compound	symmetry	case	functional	result
CuSnO2	P4mm	-2.4% biaxial strain in the (001) plane	rev-vdW-DF2	mean atomic volume 15.9 Å^3/atom
RuCo5	Amm2	-	PBE	calculated energy band gap 0.00 eV